DFT results

When a surface Ru atom (bonded to 2 H and 9 Ru; level with the adsorbate-free surface's top heavy atom; one of 3 alike) beside reacted CF3 (turned into CHF3 (with H from the slab, with no bond to the surface)) on H/Ru(0001) (1 ML, fcc hollow) (coverage 0.99 per nm²) is calculated with PBEsol ΔSCF on r²SCAN+rVV10 geometries (remark: its lab check passed, but had no case like this; other products may be lower), the core-level Ru 3d5/2 binding energy (from the Fermi level, calibrated to one measured line) is 279.75 eV and the core-level Ru 3d5/2 binding-energy shift (relative to the substrate's own line) is -0.25 eV.